Calculations on a neutral O(i) center in ZrHfCN (R3m, rhombohedral) (28-atom cell) with DFT-PBEsol yield a DOS within ~0.4 eV of EF of 0.207 states/eV per atom.
With DFT-PBE, we obtain for a neutral P(i) center in MoP (P3m1, trigonal) (36-atom cell) a DOS within ~0.4 eV of EF of 0.423 states/eV per atom.
Calculations on a (10-10)-oriented surface of TaN (P6_3/mmc, hexagonal) (5.0 Å film) with PET-OMat-S (machine-learned potential) yield a surface energy of 1.7 J m-2.
With PET-OMat-S (machine-learned potential), we obtain for Si5Ge3 (P-43m, cubic) a volume of 22 Å³ per atom.
Calculations on VTiTa2Si8 (Cm, monoclinic) with PET-MAD-S 1.6 (machine-learned potential) yield a volume of 14 Å³ per atom.
With DFT (LDA), we obtain for a (0001) film of In (about 14 Å thick) a work function Φ of 4.2 eV.
Calculations on the (010) surface of WP2 (Cmc21) (5.5 Å film) with DFT (LDA) yield a work function Φ of 5.2 eV.
With DFT (LDA), we obtain for the (100) surface of Y4SeSTe4 (Imm2) (6.7 Å film) an ionization potential of 3.9 eV.
Calculations on a (10-10) film of SnCu (about 11 Å thick, with Al for the outermost Sn) with r²SCAN+rVV10 (remark: doubtful) yield a DOS within ~0.2 eV of EF of 0.427 states/eV per atom.
With revPBE, we obtain for L12 CuPt3 (Pm-3m) a DOS within ~0.4 eV of EF of 0.890 states/eV per atom, a G_VRH of 59.16 GPa, an E_Hill of 161.8 GPa, an enthalpy of mixing ΔH_mix with respect to pure Fm-3m copper and Fm-3m platinum of -112.1 meV per atom, a νH of 0.367 and a longitudinal sound velocity vl (polycrystalline) of 3.965 km s⁻¹.
Calculations on Bi substituting for Te (site 4 of 5) in In2Sb2SeTe5 (Cm) (10% Bi) with PBE+D3 yield a DOS within ~0.4 eV of EF of 0.360 states/eV per atom.
With DFT (LDA), we obtain for a sheet of GeSb2STe3 (R3m, rhombohedral) (1 layer) a cleavage energy of 0.4 J m-2.